Computed values

ZnSb₂O₆(100) on SnO₂(100) | r2SCAN+rVV10 with HSE06 band edges | valence band lineup (ZnSb₂O₆ measured from SnO₂): -0.0862 eV | conduction band lineup (ZnSb₂O₆ measured from SnO₂): -0.127 eV
antifluorite-type Na₂O(110) with a Fe(110) overlayer | r2SCAN+rVV10 (remark: this method failed a lab check: a work of adhesion's change between two substrates) | work of separation (WoS): 1.76 J m-2 | work of adhesion (lesser of the work of separation and twice the metal surface energy): 1.76 J m-2 | wetting angle θ: 112 deg
Cu₃SiTe₄ (I4̄2m, No. 121) | r2SCAN+rVV10 | E_form: -0.12 eV atom⁻¹
ZrFe₆Ga₆ (Immm, No. 71) | r²SCAN | largest atom-resolved magnetic moment: 2.56 μ_B | saturation magnetisation μ_0M_s: 0.90 T | magnitude of the spin polarization at the Fermi level: 42 % | energy of the lowest non-ferromagnetic order relative to the ferromagnetic state: 25 meV per magnetic atom
Ir/Ga₂AsSb(110) metal-semiconductor junction | r2SCAN with HSE06 band edges (remark: this method failed a lab check: a barrier's change between two contacts on one III–V crystal; this method failed a lab check: a barrier's change between two nitrides or other such compounds on Si or Ge) | electron Schottky barrier: 0.0749 eV | hole Schottky barrier: 0.337 eV
R3m GeTe(11-20) on Fm-3m PbSe(110) | r2SCAN+rVV10 | work of interfacial separation: 0.905 J m-2 | shortest nearest-neighbour distance across the interface: 2.63 angstrom | potential step due to the interface dipole: 0.586 eV
Pnma GeS(100) on P63/m Sr3GaN3(10-11) | r2SCAN+rVV10 | work of interfacial separation: 1.02 J m-2 | shortest nearest-neighbour distance across the interface: 1.80 angstrom | potential step due to the interface dipole: 2.65 eV
phosphorene/PtS₂ bilayer | r2SCAN+rVV10 with HSE06 band edges (remark: this method failed a lab check: barrier for holes) | valence band lineup (PtS₂ measured from phosphorene): -1.40 eV